Task: estimate the r2SCAN meta-GGA result for Li₂PdAu (No. 139).
Answer: phonon-limited resistivity at 300 K 3.7 μΩ cm

Q: What does DFT (PBEsol) give for Sc₂NCl (No. 194)?
A: The phonon-limited resistivity at 300 K is 19.9 μΩ cm.

Q: What does DFT (PBEsol) give for W₂Ir₃Zn (No. 187)?
A: The phonon-limited resistivity at 300 K is 9.5 μΩ cm.

Q: What does r2SCAN meta-GGA give for MgRh₂Sn (No. 225)?
A: The phonon-limited resistivity at 300 K is 7.2 μΩ cm.